DFT results

Formula  Space group  Functional  Remark  Net magnetic moment [μB/atom]
PrMgPd2  P4/mmm  DFT-r2SCAN  4f moments left out  0.00
IrBe2Si  Pmmn, #59  DFT-r2SCAN  -  0.00
K3OBr  C2/m, #12  vdW-DF-cx  -  0.00
YThH6  Pm-3, #200  DFT-r2SCAN  -  0.00
Mg2Ni  I4/mcm, #140  DFT-r2SCAN  -  0.00
CaSO4  I222  DFT-r2SCAN  -  0.00
Cu2Ge4SiSe7  Imm2, #44  DFT-r2SCAN  -  0.00
Tl2WO4  C2, #5  DFT-r2SCAN  -  0.00